Simulation summary

| Crystal | Symmetry | Functional | N 2p orbital occupancy per atom | Occupied N 2p band center relative to the Fermi level [eV] |
|---|---|---|---|---|
| Nb3AsN | Cmcm | DFT-r2SCAN | 4.0 | -6.27 |